Computed values

Formula	Space group	Theory	Volume per atom [Å^3/atom]
MnSn2O6	P42/mnm	DFT-r2SCAN	11.1